First-principles data

crystal & symmetry & system & functional & result \\
\hline
Mg3Pd2Cu & P4/mmm & - & PBEsol & resistivity times mean free path, ρλ (along c) 10.32 10⁻¹⁶ Ω m²; Poisson's ratio (Hill average) 0.338; longitudinal speed of sound in a polycrystal 4.703 km/s; transverse speed of sound in a polycrystal 2.325 km/s; elastic Debye temperature 312.6 K \\
CaY2AlO & P4/mmm & - & r²SCAN & resistivity times mean free path, ρλ (along c) 31.39 10⁻¹⁶ Ω m² \\
tetragonal Ni2 Sc1 Si2 & I4/mmm, #139 & - & PBEsol & resistivity times mean free path, ρλ (along c) 6.439 10⁻¹⁶ Ω m² \\
tetragonal Ba3 Y1 & P4/mmm, #123 & - & PBEsol & resistivity times mean free path, ρλ (along c) 20.92 10⁻¹⁶ Ω m² \\
trigonal Ba3 Mg2 & P-3m1, #164 & - & PBEsol & resistivity times mean free path, ρλ (along c) 24.48 10⁻¹⁶ Ω m² \\
tetragonal As2 Ba1 Cu1 Mg1 & I-4m2, #119 & - & r²SCAN & resistivity times mean free path, ρλ (along c) 22.96 10⁻¹⁶ Ω m² \\
rhombohedral Ba2 Pt1 Si1 & R3m, #160 & - & PBEsol & resistivity times mean free path, ρλ (along c) 64.44 10⁻¹⁶ Ω m²; Poisson's ratio (Hill average) 0.331 \\
rhombohedral Al1 Mg2 Zn3 & R-3m, #166 & - & r²SCAN & resistivity times mean free path, ρλ (along c) 10.23 10⁻¹⁶ Ω m² \\
hexagonal Ag1 As1 Y1 & P6$_{3}$/mmc, #194 & - & r²SCAN & resistivity times mean free path, ρλ (along c) 11.24 10⁻¹⁶ Ω m² \\
trigonal Ag1 Rh2 Ru3 & P3m1, #156 & - & r²SCAN & resistivity times mean free path, ρλ (along c) 13.14 10⁻¹⁶ Ω m² \\
tetragonal Ag1 Li2 Y3 & P4/mmm, #123 & - & r²SCAN & resistivity times mean free path, ρλ (along c) 21.51 10⁻¹⁶ Ω m² \\
L10 AgPd & - & 1/1 SL & AM05 & resistivity times mean free path, ρλ (along c) 11.73 10⁻¹⁶ Ω m² \\
tetragonal moly disilicide (MoSi$_{2}$) & P4/mmm, #123 & - & PBEsol & resistivity times mean free path, ρλ (along c) 6.067 10⁻¹⁶ Ω m² \\
AlB2-type BaGa$_{2}$ & P6/mmm, #191 & - & r²SCAN & resistivity times mean free path, ρλ (along c) 67.99 10⁻¹⁶ Ω m² \\
LaPt2Cu2 & P4/mmm & - & r²SCAN & resistivity times mean free path, ρλ (along c) 23.28 10⁻¹⁶ Ω m² \\
tetragonal La1 Pt2 Sc1 Zn1 & I-4m2, #119 & using the SrScPt$_{2}$Zn cell parameters & PBEsol & resistivity times mean free path, ρλ (along c) 16.76 10⁻¹⁶ Ω m² \\